Simulation summary

K2VTe3 (space group P-1) was studied in r2SCAN+rVV10 shifted to the HSE06 gap, where its calculated absorption edge offset above E_g equals 0.01 eV, its direct absorption edge (α = 10 μm⁻¹) equals 1.86 eV, its α at 589 nm (direct transitions only) equals 17 per μm and its ideal solar cell efficiency for a 0.5 μm thick absorber with direct absorption only equals 32.7 %.

La3Zn4Ge2 (space group C2/m) was studied in r2SCAN meta-GGA, where its unscreened free-carrier plasma energy ħω_p equals 2.22 eV, its smallest principal value of unscreened ħω_p equals 1.65 eV, its energy of the lowest-lying plasmon equals 12.67 eV, its opaque-surface solar absorptance α_sol equals 49 %, its daylight transmittance of a 10 nm film equals 26 % and its hyperbolic bandwidth equals 0.00 eV.